At the DFT (r2SCAN) level, a substitutional O impurity paired with a substitutional Be impurity in C (Fd3̄m) (charge -1, Cs symmetry, atom: the defect's O, with 2 C and 1 Be as neighbours) shows an on-site force constant along the stiffest axis (all other atoms fixed) of 35.4 eV/Å², an on-site force constant along the intermediate principal axis (all other atoms fixed) of 32.3 eV/Å² and a lowest eigenvalue of the single-atom Hessian (all other atoms frozen) of 21.7 eV/Å².
According to DFT (r2SCAN), As on Si's site next to S on Si's site in diamond cubic Si (Fd-3m) (charge 0, Cs but nearly C3v symmetry, atom: the defect's S, with 3 Si as neighbours) (remark: a nearby empty level may soften the modes too much) has an on-site force constant along the stiffest axis (all other atoms fixed) of 10.4 eV/Å², an on-site force constant along the intermediate principal axis (all other atoms fixed) of 8.05 eV/Å² and a lowest eigenvalue of the single-atom Hessian (all other atoms frozen) of 3.17 eV/Å².
According to DFT (r2SCAN), F on O's site next to interstitial H in wurtzite BeO (P63mc) (charge 0, Cs symmetry, atom: the defect's F, with 2 Be and 1 H as neighbours) has an on-site force constant along the stiffest axis (all other atoms fixed) of 19.9 eV/Å², an on-site force constant along the intermediate principal axis (all other atoms fixed) of 17.9 eV/Å² and a lowest eigenvalue of the single-atom Hessian (all other atoms frozen) of 3.85 eV/Å².
According to DFT (r2SCAN), a B dopant on a Si site paired with a B dopant on a Si site in 4H-SiC (P6₃mc) (4H polytype, charge -1, C1 symmetry, atom: the defect's B with the longer distance to its nearest C, with 4 C as neighbours) has an on-site force constant along the stiffest axis (all other atoms fixed) of 19.2 eV/Å², an on-site force constant along the intermediate principal axis (all other atoms fixed) of 15.5 eV/Å² and a lowest eigenvalue of the single-atom Hessian (all other atoms frozen) of 11.7 eV/Å².
According to DFT (r2SCAN), a Sc dopant on a Mg site paired with a N dopant on an O site in MgO (charge 0, C4v symmetry, atom: the defect's N, with 1 Sc and 5 Mg as neighbours) has an on-site force constant along the stiffest axis (all other atoms fixed) of 23.7 eV/Å², an on-site force constant along the intermediate principal axis (all other atoms fixed) of 16.7 eV/Å² and a lowest eigenvalue of the single-atom Hessian (all other atoms frozen) of 16.7 eV/Å².
According to DFT (r2SCAN), an O dopant on a S site paired with a F dopant on a S site in 2H-MoS₂ (P6₃/mmc) (2H polytype, at the measured lattice, charge +1, C3v symmetry, atom: the defect's F, with 3 Mo and 1 O as neighbours) has an on-site force constant along the stiffest axis (all other atoms fixed) of 12.8 eV/Å², an on-site force constant along the intermediate principal axis (all other atoms fixed) of 5.37 eV/Å² and a lowest eigenvalue of the single-atom Hessian (all other atoms frozen) of 5.28 eV/Å².
At the DFT (r2SCAN) level, an Al dopant on a Si site paired with an Al dopant on a Si site in sinoite (Si₂N₂O) (charge 0, C1 symmetry, atom: the defect's Al, with 1 O and 3 N as neighbours) (remark: a nearby empty level may soften the modes too much) shows an on-site force constant along the stiffest axis (all other atoms fixed) of 34.2 eV/Å², an on-site force constant along the intermediate principal axis (all other atoms fixed) of 24.0 eV/Å² and a lowest eigenvalue of the single-atom Hessian (all other atoms frozen) of 19.3 eV/Å².
At the DFT (r2SCAN) level, a N dopant on an O site in ferroelectric orthorhombic HfO₂ (charge +1, at a 3-fold site of O, C1 symmetry, atom: the defect's N, with 1 O and 4 Hf as neighbours) shows an on-site force constant along the stiffest axis (all other atoms fixed) of 24.3 eV/Å², an on-site force constant along the intermediate principal axis (all other atoms fixed) of 15.5 eV/Å² and a lowest eigenvalue of the single-atom Hessian (all other atoms frozen) of 9.65 eV/Å².
According to DFT (r2SCAN), the O self-interstitial paired with the O self-interstitial in cubic Y₂O₃ (charge 0, C1 symmetry, atom: the defect's O with the shorter distance to its nearest O, with 1 O and 3 Y as neighbours) has an on-site force constant along the stiffest axis (all other atoms fixed) of 25.0 eV/Å², an on-site force constant along the intermediate principal axis (all other atoms fixed) of 16.0 eV/Å² and a lowest eigenvalue of the single-atom Hessian (all other atoms frozen) of 4.96 eV/Å².
At the DFT (r2SCAN) level, In on Sn's site next to N on O's site in alpha-SnO (P4/nmm) (charge 0, Cs symmetry, atom: the defect's N, with 3 Sn and 1 In as neighbours) shows an on-site force constant along the stiffest axis (all other atoms fixed) of 15.1 eV/Å², an on-site force constant along the intermediate principal axis (all other atoms fixed) of 14.4 eV/Å² and a lowest eigenvalue of the single-atom Hessian (all other atoms frozen) of 9.70 eV/Å².
According to DFT (r2SCAN), interstitial H paired with an O vacancy in Cu₂O (Pn3̄m) (charge -1, C2v symmetry, atom: the defect's H, with 4 Cu as neighbours) has an on-site force constant along the stiffest axis (all other atoms fixed) of 5.40 eV/Å², an on-site force constant along the intermediate principal axis (all other atoms fixed) of 3.61 eV/Å², a lowest eigenvalue of the single-atom Hessian (all other atoms frozen) of 1.12 eV/Å² and a H − D isotopic difference in harmonic zero-point vibrational energy (ZPVE) of 49 meV.
At the DFT (r2SCAN) level, a N dopant on an O site paired with a N dopant on an O site in bixbyite In₂O₃ (charge +3, C2 symmetry, atom: one of the defect's two N, with 1 N and 2 In as neighbours) shows an on-site force constant along the stiffest axis (all other atoms fixed) of 86.5 eV/Å², an on-site force constant along the intermediate principal axis (all other atoms fixed) of 5.83 eV/Å² and a lowest eigenvalue of the single-atom Hessian (all other atoms frozen) of 3.01 eV/Å².
According to DFT (r2SCAN), interstitial Li paired with a Be dopant on a Ga site in GaAs (charge 0, C3v symmetry, atom: the defect's Li, with 1 Be, 3 Ga and 6 As as neighbours) (remark: may depend on the cell's size and k-points) has an on-site force constant along the stiffest axis (all other atoms fixed) of 2.83 eV/Å², an on-site force constant along the intermediate principal axis (all other atoms fixed) of 2.81 eV/Å² and a lowest eigenvalue of the single-atom Hessian (all other atoms frozen) of 2.81 eV/Å².
According to DFT (r2SCAN), Si on Al's site next to Ti on Al's site in wurtzite AlN (P63mc) (charge 0, C1 symmetry, atom: the defect's Si, with 4 N as neighbours) has an on-site force constant along the stiffest axis (all other atoms fixed) of 36.3 eV/Å², an on-site force constant along the intermediate principal axis (all other atoms fixed) of 30.1 eV/Å² and a lowest eigenvalue of the single-atom Hessian (all other atoms frozen) of 28.5 eV/Å².
According to DFT (r2SCAN), a S vacancy paired with a N dopant on a S site in 2H-WS₂ (2H polytype, at the measured lattice, charge -1, C1 symmetry, atom: the defect's N, with 3 W as neighbours) has an on-site force constant along the stiffest axis (all other atoms fixed) of 18.8 eV/Å², an on-site force constant along the intermediate principal axis (all other atoms fixed) of 18.2 eV/Å² and a lowest eigenvalue of the single-atom Hessian (all other atoms frozen) of 14.9 eV/Å².
At the DFT (r2SCAN) level, the O self-interstitial paired with interstitial H in hexagonal La₂O₃ (charge -1, at a 6-fold site of O, C2h symmetry, atom: the defect's O, with 1 H, 3 La and 2 O as neighbours) (remark: the structure may be metastable in r2SCAN) shows an on-site force constant along the stiffest axis (all other atoms fixed) of 19.8 eV/Å², an on-site force constant along the intermediate principal axis (all other atoms fixed) of 12.3 eV/Å² and a lowest eigenvalue of the single-atom Hessian (all other atoms frozen) of 8.13 eV/Å².
According to DFT (r2SCAN), interstitial F paired with a Ca dopant on a Ga site in GaN (charge -1, C1 symmetry, atom: the defect's F, with 3 Ga, 1 Ca and 4 N as neighbours) has an on-site force constant along the stiffest axis (all other atoms fixed) of 14.4 eV/Å², an on-site force constant along the intermediate principal axis (all other atoms fixed) of 13.2 eV/Å² and a lowest eigenvalue of the single-atom Hessian (all other atoms frozen) of 9.19 eV/Å².
According to DFT (r2SCAN), S on O's site in β-Ga2O3 (C2/m) (charge +2, at a 3-fold site of O, C1 symmetry, atom: the defect's S, with 1 O and 3 Ga as neighbours) has an on-site force constant along the stiffest axis (all other atoms fixed) of 24.3 eV/Å², an on-site force constant along the intermediate principal axis (all other atoms fixed) of 20.1 eV/Å² and a lowest eigenvalue of the single-atom Hessian (all other atoms frozen) of 10.4 eV/Å².
At the DFT (r2SCAN) level, a Si dopant on a Zr site paired with an Al dopant on a Zr site in baddeleyite (ZrO₂) (charge -1, C1 symmetry, atom: the defect's Al, with 6 O as neighbours) shows an on-site force constant along the stiffest axis (all other atoms fixed) of 17.5 eV/Å², an on-site force constant along the intermediate principal axis (all other atoms fixed) of 13.7 eV/Å² and a lowest eigenvalue of the single-atom Hessian (all other atoms frozen) of 11.6 eV/Å².
According to DFT (r2SCAN), interstitial H paired with a Na dopant on a Ca site in fluorite CaF₂ (charge 0, C2v symmetry, atom: the defect's Na, with 1 H and 8 F as neighbours) has an on-site force constant along the stiffest axis (all other atoms fixed) of 5.71 eV/Å², an on-site force constant along the intermediate principal axis (all other atoms fixed) of 3.59 eV/Å² and a lowest eigenvalue of the single-atom Hessian (all other atoms frozen) of 2.08 eV/Å².
At the DFT (r2SCAN) level, a N dopant on an O site paired with an Al dopant on a Si site in ZrSiO₄ (I4₁/amd) (charge +3, C1 symmetry, atom: the defect's N, with 1 O as neighbours) shows an on-site force constant along the stiffest axis (all other atoms fixed) of 92.2 eV/Å², an on-site force constant along the intermediate principal axis (all other atoms fixed) of 3.47 eV/Å² and a lowest eigenvalue of the single-atom Hessian (all other atoms frozen) of 2.17 eV/Å².